According to LAK on r²SCAN geometries, an O atom (bonded to 1 Ga and 2 Zn; 3.56 Å from the defect) at interstitial H (charge +1; as a hydroxyl; nearest metals Ga at 2.3 Å, Zn at 2.3 Å, Ga at 2.6 Å, Ga at 2.7 Å and Ga at 2.8 Å) in amorphous Ga-Zn-O with Ga:Zn = 5:1 (remark: such values missed their lab check; a learned potential made the glass; includes a lasting rearrangement of the glass) has a nuclear quadrupole coupling constant C_Q of ¹⁷O of 4.40 MHz.

At the HISS level, Zn on the Ti site (Zn$_{\mathrm{Ti}}$) in anatase TiO$_2$ (I4$_1$/amd, #141) (M$_{tot}$ = 2 μ_B at q = +2, M$_{tot}$ = 1 μ_B at q = +1) (remark: the same atoms are lower as another defect) shows a ΔQ (+2/+1) of 2.42 amu^½ Å and a peak atomic displacement for the +2/+1 charge-state pair of 0.18 Å.